Computed values

| formula | space group | system | theory | remark | result |
|---|---|---|---|---|---|
| Mg₃BN₃(0001) surface | P6₃/m, no. 176 | 8.9 Å thick film | MVS | - | ionization energy 5.17 eV |
| TaCo6Si6 | P6/mmm | (10-11) surface, 7.3 Å film | DFT (r2SCAN) | - | work function 5.07 eV |
| TiRh5Zn2 | I4/mmm | neutral Rh vacancy (next to 8 Rh and 4 Ti), 32-atom cell | HSE12s | - | electronic density of states near the Fermi level (within about 0.4 eV) 0.469 states/eV per atom |
| Ti₃Co₂Cu₃ intermetallic | P6̄2m, no. 189 | - | DFT (r2SCAN) | - | lattice parameter a 6.539 angstrom; cell length c 2.853 angstrom; D_calc 7.105 g/cm³; ⟨d_NN⟩ 2.462 angstrom; smallest interatomic separation 2.424 angstrom |
| AgC₄N₃ | Ima2, no. 46 | - | r2SCAN+D4 | - | volume 15.0 A^3/atom |
| In₆As₅Sb | P4̄m2, no. 115 | - | DFT (r2SCAN) | - | formation energy per atom -0.35 eV/atom |
| KLaSiSe4 | P21 | neutral La vacancy, 28-atom cell, from the pure elements | SevenNet-l3i5 (machine-learned potential) | - | formation energy 6.59 eV |
| BaMgAl2Si | Imm2 | (010) surface, 9.2 Å film | hybrid DFT (HSE06) | doubtful: it includes the strain energy of another functional's geometry | specific surface energy 0.91 J/m² |
| Ba₂SnTe₃ (barium tin telluride) | C2/c, no. 15 | (001) surface, 18.1 Å thick film | DFT (r2SCAN) | - | ionization energy 4.05 eV |
| ordered Cr₃Sn₀.₂₅Si₀.₇₅ | Fm3̄, no. 202 | - | DFT (r2SCAN) | doubtful | ⟨d_NN⟩ 2.280 angstrom |
| LaCuHf₂N₄ (lanthanum copper hafnium nitride) | Cmcm, no. 63 | Sr-for-La substitution, 1 out of 6 | hybrid DFT (HSE06) | - | theoretical widest DOS gap near the Fermi level E_F 0.915 eV; theoretical energy gap between occupied and unoccupied states 0.000 eV |
| AgCuIn₂Se₄ (silver copper indium selenide) | I4̄2m, no. 121 | (100) surface, 14.8 Å thick film | r2SCAN+D3(BJ) | - | specific surface energy 0.97 J/m² |
| Zr₂TiPd₅ intermetallic | I4/mmm, no. 139 | - | DFT (r2SCAN) | - | formation energy per atom -0.72 eV/atom |
| NiCu₆Zn intermetallic | P4/mmm, no. 123 | neutral H interstitial, 32-atom simulation cell, with respect to the elemental phases | SevenNet-0 (machine-learned potential) | - | formation energy 0.21 eV |
| FeIn₂O₄ (iron indium oxide) | I4₁/amd, no. 141 | - | HISS | - | maximum site-projected spin moment 3.552 μ_B |
| HfSnS2 | R-3m | (11-20) surface, 13.9 Å film | hybrid DFT (HSE06) | - | electronic density of states near the Fermi level (within about 0.2 eV) 0.407 states/eV per atom |
| MoSn₃S₄Te₄ | Cm, no. 8 | neutral Mo self-interstitial, 24-atom simulation cell, with respect to the elemental phases | AM05 | doubtful: it includes the strain energy of another functional's geometry | formation energy -0.18 eV |
| Sc₂GaAlAs₄ (scandium gallium aluminum arsenide) | Amm2, no. 38 | - | DFT (r2SCAN) | - | average electron effective mass 0.41 m_e |
| PtNi₆Sn intermetallic | P6̄m2, no. 187 | - | DFT (r2SCAN) | - | lattice parameter a 5.164 angstrom; cell length c 4.228 angstrom |
| NbCr | Pm-3m | (110) surface, 4.3 Å film | MACE-MPA-0 (machine-learned potential) | - | specific surface energy 2.07 J/m² |
| YAu₅ intermetallic | F4̄3m, no. 216 | - | optPBE-vdW | doubtful: it includes the strain energy of another functional's geometry | formation energy per atom -0.45 eV/atom |
| Fe₁₃Si₂ (iron silicide) | C2/m, no. 12 | - | DFT-PBEsol | - | formation energy per atom -0.20 eV/atom |
| MgCd2Se3 | P-3m1 | (10-10) surface, 13.7 Å film | DFT (r2SCAN) | - | specific surface energy 0.66 J/m² |
| Pt₃BSi₈P₆ | P1, no. 1 | middle one of the dopant pairs | DFT-PBEsol | doubtful: this method may have relaxed the cell to another structure than the given one | pair association energy (negative favors association) 0.331 eV |
| Al₆PAs₅ | C2, no. 5 | neutral Al vacancy (site 1 of 3), 48-atom simulation cell, with respect to the elemental phases | hybrid DFT (HSE06) | - | formation energy 5.01 eV |
| RuCo4Ni2 | I4mm | (100) surface, 3.8 Å film | DFT-PBEsol | - | electronic density of states near the Fermi level (within about 0.2 eV) 1.521 states/eV per atom; DOS spin polarization near E_F -53.05 %; maximum site-projected spin moment 1.937 μ_B |
| SnSb2Te4 | R-3m | - | r2SCANh | - | theoretical widest DOS gap near the Fermi level E_F 0.669 eV; theoretical energy gap between occupied and unoccupied states 0.669 eV |
| orthorhombic ZnSiN₂ | - | In-for-Si substitution, 1 out of 8 | r2SCAN-L | doubtful: it includes the strain energy of another functional's geometry | substitution energy 5.57 eV |
| VW₈Mo₄ intermetallic | R3̄m, no. 166 | (101̄1) surface, 11.4 Å thick film | optPBE-vdW | - | electronic density of states near the Fermi level (within about 0.2 eV) 0.740 states/eV per atom |
| MgRuAs (magnesium ruthenium arsenide) | P6̄2m, no. 189 | (101̄0) surface, 11.6 Å thick film | DFT-PBEsol | - | specific surface energy 1.48 J/m² |
| Bi₆Se₄S₂Te₃ | Cm, no. 8 | - | DFT (LDA) | - | average electron effective mass 0.14 m_e |
| Au₅Ag₄Ge (gold silver germanide) | P4/mmm, no. 123 | (101) surface, 11.4 Å thick film | DFT-PBEsol | - | electronic density of states near the Fermi level (within about 0.2 eV) 0.320 states/eV per atom |